Computed values

reaction Ir(EtCp)(chd)* + O* → Ir(EtCp)* + cyclo[CH(O)CHCH2CH2CHCH]* on Ir(100), chd: 1,3-cyclohexadiene by optB88-vdW//rev-vdW-DF2 (remark: the same calculation in rev-vdW-DF2 missed its lab check; an adsorbed state has a lower form, perhaps behind a barrier; the path may rise further; only an estimate, as no saddle converged) → Ea relative to separately adsorbed reactants 1.73 eV